DFT results

revTPSS gives Sc4RuIr3 in Im-3m, No. 229 (remark: doubtful: it includes the strain energy of another functional's geometry) a mixing energy relative to ScIr and ScRu in the Pm-3m structure of -40.39 meV per atom.